{"formula": "clean Co(0001) surface", "case": "surface Co atom (bonded to 9 Co, and to 2 C and O of the adsorbate; 0.1 Å above the adsorbate-free surface's top heavy atom) beside intact adsorbed acetylacetone (enol), adsorbate coverage of 1.19 per nm²", "xc": "r²SCAN+rVV10", "smallest bond length d(Co–Co) [angstrom]": 2.42, "length of the longest cobalt–cobalt bond [angstrom]": 2.56, "distance from Co to the nearest C atom of the adsorbate [angstrom]": 1.97, "Co-C bond length to adsorbate (max) [angstrom]": 2.31, "interatomic distance of the Co-O bond (substrate to adsorbate) [angstrom]": 2.23}